Simulation summary

## YSi2 [P6/mmm], Sn substituting for Y, 1 in 8
DFT (LDA) results
remark: doubtful: it includes the strain energy of another functional's geometry
energy of substitution: 3.6 eV